DFT results

Calculations on ZrW2 in Fd-3m (-3.6% biaxial strain in the (001) plane) with DFT-r2SCAN (remark: without LO-TO splitting) yield a highest-frequency Γ mode without LO–TO splitting of 280 1/cm.
Calculations on MgSi2 in R-3m with DFT-r2SCAN yield a near-Fermi-level density of states (DOS, window half-width ≈ 0.2 eV) of 0.241 states/eV per atom and a Fermi velocity averaged over the Fermi surface of 7.760 10⁵ m/s.
Calculations on RbLaAl2As2 in Pm, No. 6 with PBE+D4 yield a theoretical VBM–CBM gap of 0.20 eV.
With GFN1-xTB (tight binding), we obtain for GeC in R-3m (at 3 GPa) (remark: doubtful: it relaxed to a cell whose proportions differ from the given one's by over 8%) a CBM effective mass of 0.45 m₀.
With DFT-PBEsol, we obtain for LiSrP in P-62m, No. 189 an elastic stiffness coefficient c13 of 28.51 GPa, an elastic stiffness coefficient c33 of 105.7 GPa and an elastic stiffness coefficient c44 of 42.64 GPa.
With DFT-PBEsol, we obtain for Ca6N2PSb in P4/mmm, No. 123 a ρ_calc of 3.283 g/cm^3, a mean nearest-neighbour distance of 2.555 Å, a cell length a of 4.741 Å, a lattice constant c of 9.480 Å and an average nearest-neighbor distance at the 12-coordinate Sb site of 3.387 Å.
With BLYP, we obtain for Pb3HfTi2O9 in Cmmm, No. 65 (remark: doubtful) a CBM effective mass of 0.80 m₀.
With DFT (LDA), we obtain for Sn2GeSe3 in P-3m1, No. 164 (+3% biaxial strain in the (10-10) plane) a volume per atom of 24.6 Å³ per atom.